Calculated properties

| Crystal | Space group | System | Functional | Remark | Result |
|---|---|---|---|---|---|
| AlB2-type zirconium diboride | - | +2% [0001] uniaxial strain | SevenNet-l3i5 (machine-learned potential) | - | strain energy per atom 4.558 meV atom⁻¹; σ$_{uniaxial}$ (tensile > 0) 6.965 GPa |
| Cr$_5$Ir | P4/mmm, No. 123 | -3% biaxial strain parallel to (001) | MACE-MPA-0 (machine-learned potential) | - | strain energy per atom 16.45 meV atom⁻¹; direction-averaged in-plane stress σ$_{ip}$ (positive for tension) -6.821 GPa |
| GeSiC | I-4m2 | +3% biaxial strain in the (001) plane, other dimensions held | MACE-MPA-0 (machine-learned potential) | doubtful: it relaxed to a cell whose proportions differ from the given one's by over 8% | strain energy per atom 19.12 meV atom⁻¹; direction-averaged in-plane stress σ$_{ip}$ (positive for tension) 6.671 GPa |
| W3Co2Al3 | P-62m | +2.4% biaxial strain in the (11-20) plane, other dimensions held | MACE-MPA-0 (machine-learned potential) | - | strain energy per atom 21.39 meV atom⁻¹; direction-averaged in-plane stress σ$_{ip}$ (positive for tension) 9.411 GPa |
| C$_2$H$_{12}$F$_6$N$_6$Ti | C2/m, No. 12 | +2.4% biaxial strain parallel to (001) | rVV10 | - | strain energy per atom 2.498 meV atom⁻¹; direction-averaged in-plane stress σ$_{ip}$ (positive for tension) 1.659 GPa |
| AlH$_5$Na$_2$ | P4/mmm, No. 123 | +1.2% biaxial strain parallel to (110) | SevenNet-0 (machine-learned potential) | - | strain energy per atom 0.465 meV atom⁻¹; direction-averaged in-plane stress σ$_{ip}$ (positive for tension) 0.519 GPa |
| Co$_4$In$_3$Mn | R$\bar{3}$m, No. 166 | +1% biaxial strain parallel to (0001) | DFT (r2SCAN) | doubtful | strain energy per atom 2.639 meV atom⁻¹; direction-averaged in-plane stress σ$_{ip}$ (positive for tension) 2.680 GPa |
| MoRu$_2$Si$_3$Zr$_3$ | Amm2, No. 38 | -1.5% strain along [001], no Poisson relaxation | DFT-PBEsol | - | strain energy per atom 4.260 meV atom⁻¹; σ$_{uniaxial}$ (tensile > 0) -5.648 GPa |
| Hg$_3$S$_4$Sn | P$\bar{4}$3m, No. 215 | +1% biaxial strain parallel to (001) | DFT (r2SCAN) | - | strain energy per atom 0.497 meV atom⁻¹; direction-averaged in-plane stress σ$_{ip}$ (positive for tension) 0.286 GPa |
| AlFeH$_6$Na | P312, No. 149 | +0.75% biaxial strain parallel to (0001) | PET-MAD-S 1.6 (machine-learned potential) | - | strain energy per atom 0.577 meV atom⁻¹; direction-averaged in-plane stress σ$_{ip}$ (positive for tension) 1.362 GPa |
| hexaindium heptasulfide | P2$_1$/m, No. 11 | -1.5% biaxial strain parallel to (001) | MACE-MPA-0 (machine-learned potential) | - | strain energy per atom 2.587 meV atom⁻¹; direction-averaged in-plane stress σ$_{ip}$ (positive for tension) -1.167 GPa |
| BaSb$_2$Zn | P4/nmm, No. 129 | +1.6% biaxial strain parallel to (001) | hybrid DFT (HSE06) | - | strain energy per atom 4.530 meV atom⁻¹; direction-averaged in-plane stress σ$_{ip}$ (positive for tension) 1.436 GPa |
| Au$_5$Zn$_3$ | P4/mmm, No. 123 | under biaxial strain of +1.5% in the (001) plane, other dimensions fixed | PET-MAD-S 1.6 (machine-learned potential) | - | strain energy per atom 4.919 meV atom⁻¹; direction-averaged in-plane stress σ$_{ip}$ (positive for tension) 3.121 GPa |
| delafossite CoO$_2$Pd | R$\bar{3}$m, No. 166 | -2% [0001] uniaxial strain | MACE-MPA-0 (machine-learned potential) | - | strain energy per atom 3.696 meV atom⁻¹; σ$_{uniaxial}$ (tensile > 0) -5.474 GPa |
| Ba$_2$H$_2$Se | I4/mmm, No. 139 | +1.6% strain along [100], no Poisson relaxation | PET-MAD-S 1.6 (machine-learned potential) | - | strain energy per atom 1.500 meV atom⁻¹; σ$_{uniaxial}$ (tensile > 0) 1.242 GPa |
| NpPt | Cmcm, No. 63 | +3% biaxial strain parallel to (001) | PET-OMat-S (machine-learned potential) | - | strain energy per atom 7.480 meV atom⁻¹; direction-averaged in-plane stress σ$_{ip}$ (positive for tension) 1.970 GPa |